| Formula | Symmetry | System | Theory | Remark | Highest zone-center phonon frequency [cm-1] |
|---|---|---|---|---|---|
| Pb3Sn2HgTe6 | C2/m, No. 12 | - | MACE-MPA-0 (machine-learned potential) | without LO-TO splitting | 103 |
| CrReNi8 | P4/m, No. 83 | - | DFT-HSE06 | without LO-TO splitting | 296 |
| Pb2CdSTe2 | P-3m1 | - | DFT-PBEsol | without LO-TO splitting | 186 |
| Ti3Sn | Pm-3m | - | vdW-DF3-opt1 | without LO-TO splitting | 243 |
| W6MoSn | Pm-3 | - | DFT-PBEsol | without LO-TO splitting | 235 |
| ZrZnNi4 | F-43m | at 2.5 GPa | PET-OMat-S (machine-learned potential) | without LO-TO splitting | 391 |
| MgLuAlO4 | Imma, No. 74 | - | r²SCAN+D3(BJ) | without LO-TO splitting | 682 |
| VCr7 | I4/mmm, No. 139 | - | DFT-HSE06 | without LO-TO splitting | 386 |